First-principles data

polar o-HfO2 with 3.12% of the cations replaced by Sn (mechanically free, single Hf31SnO64 SQS, monodomain, long axis as 1, polarization as 3, sign of P taken from the fluorite reference) was studied in r²SCAN+rVV10 (remark: not checked against measurements), where its elastic constant C44 equals 99 GPa, its elastic constant C55 equals 97 GPa and its elastic constant C66 equals 141 GPa.